Q: What does r2SCAN meta-GGA give for SnSi2Ge3 [P3m1] (+0.5% biaxial strain in the (0001) plane) (remark: doubtful: the gap is so narrow that the bands may be crossed or inverted)?
A: The computed band gap is 0.1 eV.

Task: estimate the revPBE result for LaNaO6SrW [No. 216] (remark: doubtful).
Answer: mean electron effective mass 0.71 electron masses

Q: What does PBEsol+D3(BJ) give for ordered Sn0.5Ge0.5 [No. 51] (at 6 gigapascals) (remark: doubtful)?
A: The density of states within about 0.2 eV of the Fermi level is 0.057 states/eV per atom.

Task: estimate the DFT (PBE) result for a sheet of Sn3CdO4 (on the lattice of Sn3ZnO4) (remark: doubtful).
Answer: electron affinity 3.8 eV

Task: estimate the DFT (PBE) result for alpha-AlNaO2 (ε_[1-100] = +0.5%, uniaxial).
Answer: mean electron effective mass 0.38 electron masses

Q: What does DFT (PBE) give for a two-dimensional (2D) nanosheet of ordered Hf0.5Zr0.5SSe (under an in-plane biaxial strain of +1%)?
A: The electron affinity is 5.2 eV.

Task: estimate the DFT (PBEsol) result for Al2PAs [R3m] (+1% biaxial strain in the (0001) plane).
Answer: lowest optical phonon at the zone centre (negative if imaginary) 86.24 cm⁻¹ and mean electronic relative permittivity 8.960

Task: estimate the AM05 result for RbCuAlN2 (rubidium copper aluminum nitride) [No. 115] (under biaxial strain of -1% in the (001) plane).
Answer: density of states within about 0.2 eV of the Fermi level 0.559 states/eV per atom, spin polarisation near the Fermi level 22.09 % and largest spin moment on one atom 0.244 μB

Task: estimate the PBEsol+U result for HfZr2SnO8 (hafnium zirconium tin oxide) [No. 25] (remark: doubtful).
Answer: hole mass (harmonic mean over directions) 1.455 m_e

Task: estimate the DFT (PBE) result for ordered Sn0.5Ge0.25Si0.25O2 [No. 47].
Answer: mean electron effective mass 0.23 electron masses

Q: What does DFT (PBEsol) give for ordered Sn0.2Si0.3Ge0.5 [No. 119] (under biaxial strain of -1.2% in the (001) plane) (remark: doubtful)?
A: The energy relative to the unstrained cell is 2.752 meV/atom.

Q: What does PET-OMAD-S (machine-learned potential) give for Sn3SeTe2 [P-3m1] (remark: without LO-TO splitting)?
A: The highest zone-center phonon frequency is 136 cm⁻¹.

Q: What does rev-vdW-DF2 give for GeO2Zn [No. 129] (remark: doubtful)?
A: The hole mass (harmonic mean over directions) is 0.966 m_e.

Task: estimate the DFT (PBEsol) result for BaSr2Zr3O9 (barium strontium zirconium oxide) [No. 164].
Answer: formation energy -3.4 eV per atom

Task: estimate the r2SCAN meta-GGA result for Li2NbOsO6 (lithium niobium osmium oxide) [No. 146] (-2.4% equibiaxial strain in (0001), other strain components zero).
Answer: net magnetic moment 0.3 μB per atom

Q: What does Stillinger-Weber (force field) give for a two-dimensional (2D) nanosheet of SeTeW (under an in-plane biaxial strain of -2%)?
A: The energy relative to the unstrained cell is 11.07 meV/atom and the mean in-plane stress, positive in tension is -2.733 N/m.

Task: estimate the DFT (PBE) result for Fe3Cd9Si (iron cadmium silicide) [No. 194].
Answer: net magnetic moment 0.0 μB per atom

Q: What does EAM (force field) give for NiAg intermetallic [No. 166] (under biaxial strain of +2% in the (11-20) plane)?
A: The energy relative to the unstrained cell is 6.893 meV/atom and the mean in-plane stress, positive in tension is 3.796 GPa.

Task: estimate the DFT (PBEsol) result for SnZnO2 (tin zinc oxide) [No. 166] (at 12 gigapascals).
Answer: volume 12 Å³ per atom

Q: What does DFT (PBEsol) give for CO8Si2Sn [No. 71]?
A: The density is 4.913 g/cm³, the mean distance to the nearest neighbour is 1.691 Å, the lattice constant a is 5.412 Å, the lattice constant b is 5.987 Å, the lattice constant c is 6.570 Å and the mean distance from the C site to its 6 nearest neighbours is 1.755 Å.

Task: estimate the DFT (PBE) result for LaBiAl2O6 (lanthanum bismuth aluminum oxide) [No. 121] (at 1.5 gigapascals).
Answer: volume 11 Å³ per atom

Task: estimate the rev-vdW-DF2 result for SnPbO2 (tin lead oxide) [No. 36] (under biaxial strain of +3% in the (001) plane).
Answer: volume 19 Å³ per atom

Q: What does r2SCAN meta-GGA give for chalcopyrite AgInS2 [I-42d] (-1% biaxial strain in the (110) plane)?
A: The lattice constant a is 5.900 Å, the lattice constant c is 11.22 Å, the density is 4.881 g/cm³, the mean distance to the nearest neighbour is 2.493 Å, the shortest distance from Ag to its first shell of neighbours is 2.553 Å and the longest distance from Ag to its first shell of neighbours is 2.555 Å.
Experimentally, unstrained AgInS2 (chalcopyrite, I-42d) has a density of 5 g/cm³ (low-temperature form). Experimentally, unstrained AgInS2 (chalcopyrite, L.T., I-42d) has a = 5.828, c = 11.19 Å (298 K).

Task: estimate the PET-OMAD-S (machine-learned potential) result for ordered Na0.5Li0.5GaSe2 [No. 20] (ε_[010] = +1.5%, uniaxial).
Answer: volume 26 Å³ per atom